Computed values

* trigonal WSb2F [P3]: r2SCAN+rVV10 net magnetization 0.00 μB/atom
* trigonal Cs3Sb2Br9: HSE06 net magnetization 0.00 μB/atom
* orthorhombic MoP [Pnma]: r2SCAN net magnetization 0.00 μB/atom
* NiSb2O4 [P21/c]: r2SCAN+U+rVV10 net magnetization 0.00 μB/atom
* Co2Al2S5 [R3m]: r2SCAN+rVV10 net magnetization 0.00 μB/atom
* Y4O5 [P-1]: r2SCAN net magnetization 0.00 μB/atom
* tetragonal AuFeV [P4/nmm]: PBEsol (remark: the magnetic order is undecided) net magnetization 0.23 μB/atom
* hexagonal Y2SrO4 [P-6]: r2SCAN net magnetization 0.00 μB/atom
* tetragonal Al2MoTi3 [P4/mmm]: r2SCAN net magnetization 0.00 μB/atom
* monoclinic MoYBO6 [P2_1]: r2SCAN net magnetization 0.00 μB/atom
* orthorhombic TiGaO3 [Pbca]: r2SCAN+U net magnetization 0.00 μB/atom
* rhombohedral Ta2MnMgSe6 [R-3m]: r2SCAN+rVV10 (remark: the magnetic order is undecided) net magnetization 0.30 μB/atom
* monoclinic Zn2IrSb [C2/m]: r2SCAN+rVV10 net magnetization 0.00 μB/atom
* monoclinic MoScSbO6 [Pc]: r2SCAN+rVV10 net magnetization 0.00 μB/atom
* orthorhombic BePt2Si [Pmn2_1]: r2SCAN net magnetization 0.00 μB/atom
* tetragonal VNbO5 [P4/n]: r2SCAN net magnetization 0.00 μB/atom
* orthorhombic PtPdCo2Ge2 [Amm2]: r2SCAN net magnetization 0.00 μB/atom
* monoclinic SnSrCs2I6 [C2/m]: r2SCAN net magnetization 0.00 μB/atom
* orthorhombic CuNbSiSb [Pmmn]: r2SCAN+rVV10 net magnetization 0.00 μB/atom
* orthorhombic Ir2RuO7 [P2_12_12]: r2SCAN+rVV10 net magnetization 0.00 μB/atom
* trigonal Al2GeSiTe6 [P31m]: r2SCAN+rVV10 net magnetization 0.00 μB/atom
* triclinic RuSr2IO6 [P-1]: r2SCAN net magnetization 0.00 μB/atom
* monoclinic Ta2Zr5La3 [P2/m]: r2SCAN net magnetization 0.00 μB/atom
* tetragonal Ni2ScLi3 [P4/mmm]: r2SCAN (remark: the magnetic order is undecided) net magnetization 0.06 μB/atom